Simulation summary

- LaB₂C₂(101) surface (P4/mbm): r²SCAN surface energy 1.70 J/m2
- CrSr₂GeO₆ (Fm3̄m): r²SCAN atomic volume 11.1 Å3/atom